SrPtBi<sub>2</sub> [Cmmm] | r2SCAN+rVV10 | L* 74 | a* -1 | yellowness (b*) 4 | chroma C* 5
La8IrPt2C [P2/m], 193Ir Mössbauer spectrum | r²SCAN | δ(Ir) relative to metallic Ir 3.66 mm/s
ordered Hg<sub>0.5</sub>Zn<sub>0.5</sub>S [R3m] | r²SCAN | conduction-band effective mass 0.12 mₑ
CuAl [Pmmn] | r²SCAN | bulk modulus B<sub>0</sub> 127 GPa